DFT results

Crystal  Case  Method  Remark  Calculated band gap of the slab (before the kick) [eV]
non-crystalline SiO$_2$ having 1.4 free OH groups per nm² of surface  recoil ejection of Si(OH) from the surface, whole Si(OH) group kicked along the outward surface normal, 3 Si–O bonds to the surface, group's Si atom 1.05 Å below the topmost atom, 1.45 nm² cell, 0 K  r2SCAN meta-GGA  a learned potential made the glass; on a coarse k-mesh that may miss the band edges  5.82
hydroxylated monoclinic HfO2(-111), with 2.3 terminal OH and 2.3 bridging OH per nm², then modified (OH replaced by F: 3.1 per nm²)  recoil ejection of HfF from the surface, kick along the outward normal to the group HfF as a whole with ligands that it shared with its neighbours, which has 6 Hf-O and 1 F-Hf bonds to the surface and whose Hf lies 2.66 Å below the highest atom, 1.31 nm² cell at 0 K  r2SCAN meta-GGA  on a coarse k-mesh that may miss the band edges  4.91
bare buckled-dimer Si(100)-p(2×2) + Br (1.7 nm⁻²)  recoil ejection of Br from the surface, outermost Br coordinated to 1 Si of the surface, kicked straight out along the normal, lateral cell area 1.18 nm², 0 K  r2SCAN meta-GGA  on a coarse k-mesh that may miss the band edges  0.63
reconstructed OH-terminated a-InGaZnO$_4$ surface  recoil ejection of OH from the surface, whole OH group kicked along the outward surface normal, 2 O–Zn bonds to the surface, group's O atom 0.61 Å below the topmost atom, 1.16 nm² cell, 0 K  r2SCAN meta-GGA  a learned potential made the glass; on a coarse k-mesh that may miss the band edges  1.93
bare Cu2O(111)  recoil ejection of O from the surface, kick along the outward normal to the O atom, which has 3 O-Cu bonds to the surface and lies 0.01 Å below the highest atom, 1.24 nm² cell at 0 K  r2SCAN meta-GGA  on a coarse k-mesh that may miss the band edges  0.89